First-principles data

compound, symmetry, case, method, remark, γ_surf [J m-2], expt.
Mn3Ge, Pm-3m, "(111) surface, 10.4 Å film", DFT-PBEsol, -, 2.1, -
Cr2SbTe, P-6m2, "(11-20) surface, 8.0 Å film", PET-OMat-S (machine-learned potential), -, 0.6, -
LiAsSe2 (110), "C2/m, No. 12", 10.8 Å film, PET-OMAD-S (machine-learned potential), -, 0.2, -
MgHgZnS3 (11-20), "P3m1, No. 156", 7.9 Å film, DFT (LDA), doubtful: it includes the strain energy of another functional's geometry, 0.5, -
LiMnPO4, I-4, "(100) surface, 12.1 Å film", PET-OMat-S (machine-learned potential), -, 0.6, -
Fe3Ni2 (110), "I4/mmm, No. 139", 7.1 Å film, DFT-r2SCAN, doubtful: it includes the strain energy of another functional's geometry, 2.5, -
TaB (001), "Cmcm, No. 63", 7.9 Å film, DFT-r2SCAN, doubtful: it includes the strain energy of another functional's geometry, 3.6, -
AgInGe2O6 (11-20), "R-3, No. 148", 10.4 Å film, DFT-PBEsol, -, 0.5, -
VCoSi, Pnma, "(100) surface, 6.0 Å film", DFT-PBE, -, 3.1, -
PbTe (110), "Fm-3m, No. 225", 4.5 Å film, DFT-PBE, doubtful: it includes the strain energy of another functional's geometry, 0.2, -
B20 OsSi (001), -, 4.8 Å film, DFT-PBE, -, 2.4, -
TiMoN2 (11-20), "P-6m2, No. 187", 7.0 Å film, MACE-MPA-0 (machine-learned potential), -, 1.2, -
β-Sn3N4, P63/m, "(0001) surface, 3.4 Å film", PET-OMAD-S (machine-learned potential), -, 0.9, -
BaS (11-20), "P6_3/mmc, No. 194", 8.7 Å film, WC, doubtful: it includes the strain energy of another functional's geometry, 0.7, -
InAlN2 (11-20), "R3m, No. 160", 8.3 Å film, DFT-PBEsol, -, 1.6, -
Hf2ZrTiN4 (010), "C2/m, No. 12", 7.9 Å film, DFT-r2SCAN, -, 2.9, -
Al2O3 (11-20), "R-3, No. 148", 7.2 Å film, MACE-MPA-0 (machine-learned potential), -, 1.6, Al2O3 (phase not stated): mean surface energy = 0.905 J/m² (face)
zinc-blende GaP (110), -, 21.1 Å film, DFT-PBEsol, -, 0.9, "surface energy = 1.9 J/m² (zinc-blende, (110) face)"
L10 NiPt (110), "P4/mmm, No. 123", 9.5 Å film, EAM (force field), -, 2.5, -
Al2CS, R3m, "(11-20) surface, 13.8 Å film", DFT-PBE, -, 1.1, -
Fe, Fm-3m, "(001) surface, 8.5 Å film", DFT (LDA), doubtful, 4.1, "Fe (δ, Im-3m): mean surface energy = 2.08 J/m² (polycrystal)"
AlCu, P-6m2, "(11-20) surface, 6.9 Å film", vdW-DF-cx, doubtful: it includes the strain energy of another functional's geometry, 1.6, -
Zr4CP4, I4/mmm, "(100) surface, 4.6 Å film", PET-MAD-S 1.6 (machine-learned potential), -, 0.8, -
IrSi2, Fm-3m, "(111) surface, 9.8 Å film", vdW-DF-C09, doubtful: it includes the strain energy of another functional's geometry, 1.5, -
K2Zn6O7 (110), "P4_2/mnm, No. 136", 7.7 Å film, PBEsol+D3, -, 1.5, -
In2AlAs3, I-4m2, "(100) surface, 6.3 Å film", DFT-PBE, doubtful: it includes the strain energy of another functional's geometry, 0.6, -
HfTiSi2, Pmc21, "(110) surface, 9.0 Å film", DFT-PBEsol, -, 2.3, -
TiNbO4, Cmmm, "(100) surface, 10.0 Å film", optB88-vdW, doubtful: it includes the strain energy of another functional's geometry, 1.2, -
Sn3SiGeC3 (11-20), "R3m, No. 160", 3.6 Å film, revTPSS, doubtful: it includes the strain energy of another functional's geometry, 0.6, -
TiIrSi2, P21/m, "(001) surface, 18.1 Å film", r2SCAN+rVV10, doubtful: it includes the strain energy of another functional's geometry, 2.1, -
In2GaAl3As6 (100), "C2/m, No. 12", 20.4 Å film, vdW-DF, doubtful: it includes the strain energy of another functional's geometry, 0.4, -
tetragonal HfO2 (101), -, 11.9 Å film, DFT (LDA), -, 1.4, -